Calculated properties

## Nb1 O6 Sb1 Sr1 (space group Cm, no. 8)
optB86b-vdW results
formation energy: -2.50 eV/atom

## B2 Ir2 La1 (space group Fddd, no. 70)
LDA results
formation energy: -0.73 eV/atom